Simulation summary

cubic FeRu6Sn14 [No. 229] by DFT-r2SCAN → formation energy -0.07 eV/atom
tetragonal Hf4MnSb2 [No. 140] by DFT-r2SCAN → magnetic moment 0.00 μB/atom